Simulation summary

HSE06 + spin-orbit coupling predicts that the Al$_x$Ga$_{1-x}$Sb (x = 0.9375)/GaSb heterojunction on a (110) GaSb substrate has a ΔE$_c$ (GaSb relative to Al$_{0.9375}$Ga$_{0.0625}$Sb) of -0.411 eV, a ΔE$_v$ (Al$_{0.9375}$Ga$_{0.0625}$Sb relative to GaSb) of -0.395 eV, a theoretical band gap E$_g$ of Al$_{0.9375}$Ga$_{0.0625}$Sb of 1.40 eV and a theoretical band gap E$_g$ of GaSb of 0.593 eV. r²SCAN+rVV10 gives MgI2 on BiClTe an E$_b$ of 9.56 meV/Å², an interlayer spacing of 3.87 Å and an interface dipole (ID) of -0.0750 eV. r²SCAN+rVV10 gives a ZnGa$_2$O$_4$ (100)/Sr$_3$As$_4$ (110) junction a W$_{sep}$ of 1.64 J m-2, a shortest interatomic distance across the interface of 2.33 Å and a dipole-induced potential shift at the interface of 1.69 eV. r²SCAN+rVV10 gives a ScAl$_3$ (110)/TiS$_3$ (001) junction a shortest interatomic distance across the interface of 2.23 Å and a dipole-induced potential shift at the interface of -1.39 eV.